[rev-vdW-DF2] α-cristobalite SiO2(101) with a single-silanol density of 4.9 nm⁻², band of the skeletal bend at C bonded to O and Ru (mixed with the symmetric Ru-C stretch of C bonded to O and Ru; skeletal bend at Ru bonded to six C and O; the 2nd highest in wavenumber of 3 such; one mode per cell) at the reacting site after the step Ru(chd)(CO)3 → Ru(chd)(CO)2* + CO (chd = 1,3-cyclohexadiene), 1.6 nm² surface cell (remark: not checked against measurements; the product may have lower forms): out-of-plane IR intensity per cell = 0.1 km/mol